| formula | system | functional | remark | quadrupole coupling C_Q of ¹⁷O [MHz] | field-gradient asymmetry η |
|---|---|---|---|---|---|
| amorphous InGaZnO_x (In/Ga/Zn molar ratio 2/1/1) | O atom (bonded to 3 In and 1 Zn; 2.69 Å from the defect) at an O vacancy holding one H (charge +1; as H on metal; the missing O was bonded to 3 In and 1 Zn; nearest metals In at 1.9 Å, In at 2.5 Å, Zn at 2.6 Å, In at 2.7 Å and In at 3.3 Å) | DFT-r2SCAN | such values missed their lab check; a learned potential made the glass; includes a lasting rearrangement of the glass | -2.60 | 0.19 |